DFT results

According to ensemble Monte Carlo (on r2SCAN's valleys corrected by HSE06), NaSi3As3 (Cmc21) (bands: hse06, direction: fastest, kelvin: 300, field: 100, length: 50) (remark: with couplings borrowed from higher states) has a peak drift velocity v_p of electrons of 0.88 10⁷ cm/s, a field strength at which the electron drift velocity rises to 90% of its maximum of 85 kV/cm, a drop in electron drift velocity from its peak to its value at twice the peak field of 8 %, an electron drift velocity under an applied field of 100 kV/cm of 0.85 10⁷ cm/s, an average electron energy at 100 kV/cm of 0.140 eV and an average electron velocity over the first 50 nm at 100 kV/cm of 0.88 10⁷ cm/s.

According to r2SCAN, the Al2LiN4Ta(110) surface (#31) has an ionisation energy of 5.59 eV.

At the Boltzmann equation in r2SCAN level, ordered Mg2.5Zn0.5Sb2 (#6) shows a wave-like tunneling fraction of the lattice thermal conductivity at 300 K from the Boltzmann transport equation with r2SCAN of 24.85 %, an anisotropy factor κ_lat(max)/κ_lat(min) at T = 300 K from the BTE with the r2SCAN meta-GGA of 1.65, a smallest eigenvalue of the κ_L tensor at 300 K (r2SCAN-BTE) of 0.75 W m⁻¹ K⁻¹, an average relative linewidth ⟨Γ/ω⟩ at 300 K from the r2SCAN phonon Boltzmann equation of 7.09 % and an average lattice thermal conductivity at 300 K from the Boltzmann transport equation with r2SCAN of 0.95 W m⁻¹ K⁻¹.

According to r2SCAN, Reuss's bound at 300 K, BeHfO3 (#167) has a bulk modulus in the Reuss approximation at T = 300 K from the r2SCAN meta-GGA of 211.6 GPa.

At the GW (G₀W₀@r2SCAN) level, GeO4W (#33) (start: r²SCAN) shows a computed energy band gap of 2.68 eV.

At the the Bethe-Salpeter equation for an X-ray absorption spectrum (on r2SCAN's bands) level, F12S2Si (#166) shows a BSE-calculated cross-section σ at the first peak of the sulfur K-edge NEXAFS spectrum of 1.53 Mb.

According to r2SCAN+U, B2F10Fe4N2Na (#4) has a computed minimum direct band gap of 1.42 eV.

According to PBEsol, Mg3Ni20B6 (Fm-3m) has an elastic shear modulus of 96 GPa and a Young's modulus E of 250 GPa.